Simulation summary

With r2SCAN with a full core hole, we obtain for a hydroxyl's O at interstitial H (charge +1) in a-InGaZnO (In:Ga:Zn = 4:2:3) (remark: such values missed their lab check; a learned potential made the glass; some sites aren't minima in HSE06; some sites include a lasting rearrangement of the glass) a spectral center of mass of the oxygen K-edge XAS within 528–548 eV, after 1 eV broadening and alignment to the measured ZnO peak, mean over the 4 oxygen sites 3-fold coordinated by indium of 539.19 eV, an avg. O K-edge XAS ΔE_onset (24 sites, ref. same atom without defect) of 1.81 eV, a lowest value over 24 sites of the oxygen K-edge X-ray absorption onset shift, referenced to the same atom without the defect of 0.93 eV, a defect-induced shift of the O K-edge XAS onset for the same atom (highest of 24 sites) of 2.51 eV and a variability (1 SD) of the O K-edge absorption threshold shift across 24 sites of 0.39 eV.

Calculations on the O atom (of those within 4 Å) whose 1s level changes most at an O vacancy (charge +2) in glassy InGaZnO4 with r2SCAN with a full core hole (remark: such values missed their lab check; a learned potential made the glass; some sites include a lasting rearrangement of the glass) yield an O K-edge XAS centroid (528–548 eV, 1 eV broadening, calibrated to the measured ZnO peak), averaged over the 5 sites bonded to 2 In and 1 Ga of 538.29 eV and a spectral center of mass of the oxygen K-edge XAS within 528–548 eV, after 1 eV broadening and alignment to the measured ZnO peak, mean over the 3 oxygen sites 3-fold coordinated by indium of 538.23 eV.